Formula & Space group & System & measured & Method & Result \\
\hline
L12 niobium trialuminide & - & - & - & HISS+SOC & atomic volume 15.5 Å^3/atom \\
MgLa & P4/nmm & - & MgLa (ζ): formation enthalpy -18 kJ/mol, or -0.0933 eV/atom & revTPSS & ΔHf -0.02 eV atom⁻¹ \\
Cd4Mg2Se5Te & Cm, monoclinic & - & - & RS-DDH & calculated band gap 2.18 eV \\
AcCs2LaS3Te & Pm, monoclinic & - & - & r²SCAN & mh* (harmonic average over directions) 0.710 m0 \\
Al3NPAs & Imm2 & - & - & r²SCAN & lowest optical phonon frequency at Γ (imaginary shown as negative) 112.7 cm^-1; mean κ_lat (T = 300 K) 25.07 W/(m K); isotopically pure lattice thermal conductivity κ_pure at 300 K, averaged over x, y and z 25.07 W/(m K) \\
CLu2S & P63/mmc, hexagonal & - & - & r²SCAN & atomic volume 17.5 Å^3/atom \\
GaHf2N & P63/mmc, hexagonal & - & - & PBEsol+SOC & density of electronic states g(E) within roughly 0.2 eV on either side of the Fermi level 0.294 states/eV per atom \\
Hf2ZrMoC4 & Pmmm & on the lattice of Ti2ZrMoC4 & - & HSE06 & density of electronic states g(E) within roughly 0.2 eV on either side of the Fermi level 0.269 states/eV per atom \\